First-principles data

With r2SCAN+rVV10//rev-vdW-DF2, we obtain for the reaction BH* → B* + H* on Ir(211) precovered with 14.6 F per nm² (1.09 nm² cell) (remark: the same calculation in rev-vdW-DF2 missed its lab check on clean surfaces' barriers; the layer rearranges into a higher form than its reference, and a lower one may exist; an adsorbed state may be short-lived; the layer has a lower arrangement that the search missed; the layer rearranges into a lower form than its reference; the products may have a lower form, or attract) a reverse activation barrier from the separately adsorbed products of 0.36 eV.
With RPBE//rev-vdW-DF2, we obtain for the dissociation of adsorbed MoOBr3 into adsorbed MoOBr2 and Br on C-precovered Mo(110) (8.9 C atoms per nm²) (1.12 nm² cell) (remark: the surface itself rearranges; the layer rearranges into a higher form than its reference, and a lower one may exist; an adsorbed state may be short-lived; the layer rearranges into a lower form than its reference; the layer has a lower arrangement that the search missed; may include a further rebuilding of the surface) a reverse activation barrier from the separately adsorbed products of 1.58 eV.